non-crystalline InGaZnO4, Zn atom (neighbours O at 1.95, 1.99, 2.05 and 2.13 Å; H at 1.69 Å; nearest metal Ga at 2.89 Å; 1.69 Å from the defect) at interstitial H (charge -1; as H on metal; nearest metals Zn at 1.7 Å, In at 1.8 Å, Ga at 2.9 Å, Zn at 3.0 Å and In at 3.2 Å) by LAK ΔSCF on r2SCAN geometries (remark: not checked against measurements; a learned potential made the glass; usually not the lowest form at this charge; includes a lasting rearrangement of the glass; without the cell's charged background, about 0.2 eV higher per unit of positive charge) → Zn 2p core-level shift (CLS) from the mean Zn binding energy in the pristine film -0.54 eV